Computed values

With DFT-r2SCAN, we obtain for Zr₂SiAsTe₂ (P-4m2) an electrical resistivity due to phonon scattering at 300 K along the least resistive direction of 12.34 μΩ cm. With DFT-PBEsol, we obtain for Sc₂NS (P6₃/mmc) an electrical resistivity due to phonon scattering at 300 K along the least resistive direction of 15.01 μΩ cm, a ratio of the resistivity along the least conductive direction to that along the most conductive of 10.17, a ρph(77 K) from Ziman's resistivity formula of 1.03 μΩ cm, a temperature coefficient of the phonon-limited resistivity at 300 K of 0.46 % per K, a Drude relaxation time at 300 K of 15.0 fs and a DFT-PBEsol intraband plasma frequency of 3.90 eV. With DFT-PBEsol, we obtain for OsRhAl2 (Fm-3m) an electrical resistivity due to phonon scattering at 300 K along the least resistive direction of 2.77 μΩ cm, a ratio of the resistivity along the least conductive direction to that along the most conductive of 1.00, a ρph(77 K) from Ziman's resistivity formula of 0.35 μΩ cm, a temperature coefficient of the phonon-limited resistivity at 300 K of 0.39 % per K, a Drude relaxation time at 300 K of 38.8 fs and a DFT-PBEsol intraband plasma frequency of 6.74 eV. With DFT-PBEsol, we obtain for CaPtSi3 (I4mm) an electrical resistivity due to phonon scattering at 300 K along the least resistive direction of 20.15 μΩ cm, a ratio of the resistivity along the least conductive direction to that along the most conductive of 1.35, a ρph(77 K) from Ziman's resistivity formula of 2.80 μΩ cm, a temperature coefficient of the phonon-limited resistivity at 300 K of 0.39 % per K, a Drude relaxation time at 300 K of 9.9 fs and a DFT-PBEsol intraband plasma frequency of 4.73 eV. With DFT-r2SCAN, we obtain for La2PI2 (P-3m1) an electrical resistivity due to phonon scattering at 300 K along the least resistive direction of 36.99 μΩ cm. With DFT-PBEsol, we obtain for L12 ZrAl3 (Pm-3m) an electrical resistivity due to phonon scattering at 300 K along the least resistive direction of 9.25 μΩ cm, a ratio of the resistivity along the least conductive direction to that along the most conductive of 1.00, a ρph(77 K) from Ziman's resistivity formula of 0.97 μΩ cm, a temperature coefficient of the phonon-limited resistivity at 300 K of 0.39 % per K, a Drude relaxation time at 300 K of 11.7 fs and a DFT-PBEsol intraband plasma frequency of 6.72 eV. With DFT-PBEsol, we obtain for Li2CuSi (F-43m) an electrical resistivity due to phonon scattering at 300 K along the least resistive direction of 6.43 μΩ cm, a ratio of the resistivity along the least conductive direction to that along the most conductive of 1.00, a ρph(77 K) from Ziman's resistivity formula of 0.63 μΩ cm, a temperature coefficient of the phonon-limited resistivity at 300 K of 0.41 % per K, a Drude relaxation time at 300 K of 15.4 fs and a DFT-PBEsol intraband plasma frequency of 7.02 eV. Calculations on PtLiH₂ (P4/mmm) with DFT-r2SCAN yield an electrical resistivity due to phonon scattering at 300 K along the least resistive direction of 3.16 μΩ cm, a ratio of the resistivity along the least conductive direction to that along the most conductive of 2.66, an electrical resistivity due to phonon scattering at 77 K, calculated with Ziman's formula and the r2SCAN functional of 0.25 μΩ cm, a temperature coefficient of the phonon-limited resistivity at 300 K in r2SCAN of 0.56 % per K, a Drude mean free time of electrons at 300 K from the r2SCAN functional of 19.2 fs and a plasma energy ħω_p (r2SCAN) of 7.99 eV. With DFT-PBEsol, we obtain for AlGaSr (P-6m2) an electrical resistivity due to phonon scattering at 300 K along the least resistive direction of 26.55 μΩ cm, a ratio of the resistivity along the least conductive direction to that along the most conductive of 2.14 and a line resistivity at 8 nm linewidth and 300 K (square cross-section) of 43.5 μΩ cm. Calculations on Zr₂NH (P3m1) with DFT-PBEsol yield an electrical resistivity due to phonon scattering at 300 K along the least resistive direction of 15.70 μΩ cm, a ratio of the resistivity along the least conductive direction to that along the most conductive of 1.28, a ρph(77 K) from Ziman's resistivity formula of 1.69 μΩ cm, a temperature coefficient of the phonon-limited resistivity at 300 K of 0.429 % per K, a Drude relaxation time at 300 K of 21.8 fs and a DFT-PBEsol intraband plasma frequency of 3.49 eV. With DFT-PBEsol, we obtain for Ru₂BaP₂ (I4/mmm) an electrical resistivity due to phonon scattering at 300 K along the least resistive direction of 18.23 μΩ cm, a ratio of the resistivity along the least conductive direction to that along the most conductive of 1.28, a ρph(77 K) from Ziman's resistivity formula of 2.71 μΩ cm, a temperature coefficient of the phonon-limited resistivity at 300 K of 0.39 % per K, a Drude relaxation time at 300 K of 21.8 fs and a DFT-PBEsol intraband plasma frequency of 3.38 eV. With DFT-r2SCAN, we obtain for AuTcSc₂ (P4/mmm) an electrical resistivity due to phonon scattering at 300 K along the least resistive direction of 9.74 μΩ cm, a ratio of the resistivity along the least conductive direction to that along the most conductive of 1.81, an electrical resistivity due to phonon scattering at 77 K, calculated with Ziman's formula and the r2SCAN functional of 2.17 μΩ cm, a temperature coefficient of the phonon-limited resistivity at 300 K in r2SCAN of 0.364 % per K, a Drude mean free time of electrons at 300 K from the r2SCAN functional of 18.6 fs and a plasma energy ħω_p (r2SCAN) of 4.35 eV. Calculations on Cu₁₀KSe₂ (P4/mmm) with DFT-PBEsol yield an electrical resistivity due to phonon scattering at 300 K along the least resistive direction of 12.94 μΩ cm, a ratio of the resistivity along the least conductive direction to that along the most conductive of 5.20, a ρph(77 K) from Ziman's resistivity formula of 3.35 μΩ cm, a temperature coefficient of the phonon-limited resistivity at 300 K of 0.351 % per K, a Drude relaxation time at 300 K of 18.4 fs and a DFT-PBEsol intraband plasma frequency of 3.88 eV. Calculations on MgTi3N4 (Cmmm) with DFT-r2SCAN yield an electrical resistivity due to phonon scattering at 300 K along the least resistive direction of 29.04 μΩ cm. With DFT-PBEsol, we obtain for AlNiSi (F-43m) an electrical resistivity due to phonon scattering at 300 K along the least resistive direction of 6.53 μΩ cm, a ratio of the resistivity along the least conductive direction to that along the most conductive of 1.00, a ρph(77 K) from Ziman's resistivity formula of 0.58 μΩ cm, a temperature coefficient of the phonon-limited resistivity at 300 K of 0.41 % per K, a Drude relaxation time at 300 K of 14.1 fs and a DFT-PBEsol intraband plasma frequency of 7.30 eV. With DFT-PBEsol, we obtain for Cu₂Li₃P₂ (R-3m) an electrical resistivity due to phonon scattering at 300 K along the least resistive direction of 10.79 μΩ cm, a ratio of the resistivity along the least conductive direction to that along the most conductive of 39.16, a ρph(77 K) from Ziman's resistivity formula of 2.58 μΩ cm, a temperature coefficient of the phonon-limited resistivity at 300 K of 0.38 % per K, a Drude relaxation time at 300 K of 15.8 fs and a DFT-PBEsol intraband plasma frequency of 4.40 eV. Calculations on ThSbTe (P4/nmm) with DFT-r2SCAN yield an electrical resistivity due to phonon scattering at 300 K along the least resistive direction of 21.36 μΩ cm, a ratio of the resistivity along the least conductive direction to that along the most conductive of 21.98, an electrical resistivity due to phonon scattering at 77 K, calculated with Ziman's formula and the r2SCAN functional of 6.40 μΩ cm, a temperature coefficient of the phonon-limited resistivity at 300 K in r2SCAN of 0.34 % per K, a Drude mean free time of electrons at 300 K from the r2SCAN functional of 9.1 fs and a plasma energy ħω_p (r2SCAN) of 4.15 eV. Calculations on PdLi₄H₄ (I4/mmm) with DFT-PBEsol yield an electrical resistivity due to phonon scattering at 300 K along the least resistive direction of 16.30 μΩ cm, a ratio of the resistivity along the least conductive direction to that along the most conductive of 196.59, a ρph(77 K) from Ziman's resistivity formula of 1.87 μΩ cm, a temperature coefficient of the phonon-limited resistivity at 300 K of 0.565 % per K, a Drude relaxation time at 300 K of 43.5 fs and a DFT-PBEsol intraband plasma frequency of 2.15 eV. Calculations on YSiH (Cmcm) with DFT-PBEsol yield an electrical resistivity due to phonon scattering at 300 K along the least resistive direction of 10.59 μΩ cm, a ratio of the resistivity along the least conductive direction to that along the most conductive of 2.55, a ρph(77 K) from Ziman's resistivity formula of 1.83 μΩ cm, a temperature coefficient of the phonon-limited resistivity at 300 K of 0.444 % per K, a Drude relaxation time at 300 K of 24.9 fs and a DFT-PBEsol intraband plasma frequency of 3.49 eV. With DFT-r2SCAN, we obtain for Co₂ThB₂ (I4/mmm) an electrical resistivity due to phonon scattering at 300 K along the least resistive direction of 7.27 μΩ cm, a ratio of the resistivity along the least conductive direction to that along the most conductive of 3.01, an electrical resistivity due to phonon scattering at 77 K, calculated with Ziman's formula and the r2SCAN functional of 1.89 μΩ cm, a temperature coefficient of the phonon-limited resistivity at 300 K in r2SCAN of 0.399 % per K, a Drude mean free time of electrons at 300 K from the r2SCAN functional of 20.0 fs and a plasma energy ħω_p (r2SCAN) of 4.32 eV. With DFT-PBEsol, we obtain for SnMgY (I4/mmm) an electrical resistivity due to phonon scattering at 300 K along the least resistive direction of 17.40 μΩ cm, a ratio of the resistivity along the least conductive direction to that along the most conductive of 2.92, a ρph(77 K) from Ziman's resistivity formula of 3.61 μΩ cm, a temperature coefficient of the phonon-limited resistivity at 300 K of 0.36 % per K, a Drude relaxation time at 300 K of 20.8 fs and a DFT-PBEsol intraband plasma frequency of 3.25 eV. With DFT-r2SCAN, we obtain for NiAs-type cobalt monoantimonide an electrical resistivity due to phonon scattering at 300 K along the least resistive direction of 8.51 μΩ cm, a ratio of the resistivity along the least conductive direction to that along the most conductive of 1.90, an electrical resistivity due to phonon scattering at 77 K, calculated with Ziman's formula and the r2SCAN functional of 1.61 μΩ cm, a temperature coefficient of the phonon-limited resistivity at 300 K in r2SCAN of 0.361 % per K, a Drude mean free time of electrons at 300 K from the r2SCAN functional of 15.6 fs and a plasma energy ħω_p (r2SCAN) of 5.56 eV. Calculations on MoV₃P₄ (P-6m2) with DFT-PBEsol yield an electrical resistivity due to phonon scattering at 300 K along the least resistive direction of 21.66 μΩ cm, a ratio of the resistivity along the least conductive direction to that along the most conductive of 1.20, a ρph(77 K) from Ziman's resistivity formula of 1.68 μΩ cm, a temperature coefficient of the phonon-limited resistivity at 300 K of 0.43 % per K, a Drude relaxation time at 300 K of 25.9 fs and a DFT-PBEsol intraband plasma frequency of 2.79 eV. Calculations on TlHf₂C (P6₃/mmc) with DFT-PBEsol yield an electrical resistivity due to phonon scattering at 300 K along the least resistive direction of 8.31 μΩ cm, a ratio of the resistivity along the least conductive direction to that along the most conductive of 5.90, a ρph(77 K) from Ziman's resistivity formula of 1.87 μΩ cm, a temperature coefficient of the phonon-limited resistivity at 300 K of 0.38 % per K, a Drude relaxation time at 300 K of 25.6 fs and a DFT-PBEsol intraband plasma frequency of 4.08 eV.